Simulation summary

Calculations on N(i) in TiB2 (titanium diboride) (P6/mmm) (in equilibrium with NH3 and H2 at 1 bar each, compound phases excluded) with DFT (r2SCAN) (remark: not checked against measurements) yield a log10 of the equilibrium concentration of dissolved N in atoms per host atom at 100 °C of -70.8, a log10 of the equilibrium concentration of dissolved N in atoms per host atom at 400 °C of -38.6 and a log10 of the equilibrium concentration of dissolved N in atoms per host atom at 800 °C of -23.4.

Calculations on N(i) in V2AlC (vanadium aluminum carbide) (P6_3/mmc) (N2 partial pressure of 1 bar, provided no compound precipitates) with RPBE on rescaled r2SCAN geometries (remark: not checked against measurements) yield a log10 of the equilibrium concentration of dissolved N in atoms per host atom at 100 °C of -2.2, a log10 of the equilibrium concentration of dissolved N in atoms per host atom at 400 °C of -3.5 and a log10 of the equilibrium concentration of dissolved N in atoms per host atom at 800 °C of -4.1.

With RPBE on rescaled r2SCAN geometries, we obtain for N(i) in PtAl2 (platinum dialuminide) (Fm-3m) (in equilibrium with NH3 and H2 at 1 bar each, compound phases excluded) (remark: not checked against measurements; the lowest interstitial has a host atom off its site, which may take a high barrier to reach; in the undisturbed crystal it would dissolve less, bind to vacancies much more strongly and perhaps move faster) a log10 of the equilibrium concentration of dissolved N in atoms per host atom at 100 °C of -17.0, a log10 of the equilibrium concentration of dissolved N in atoms per host atom at 400 °C of -8.4 and a log10 of the equilibrium concentration of dissolved N in atoms per host atom at 800 °C of -4.2.

With DFT (r2SCAN), we obtain for N(i) in HfB2 (hafnium diboride) (P6/mmm) (in equilibrium with NH3 and H2 at 1 bar each, compound phases excluded) (remark: not checked against measurements) a log10 of the equilibrium concentration of dissolved N in atoms per host atom at 100 °C of -57.6, a log10 of the equilibrium concentration of dissolved N in atoms per host atom at 400 °C of -31.3 and a log10 of the equilibrium concentration of dissolved N in atoms per host atom at 800 °C of -18.9.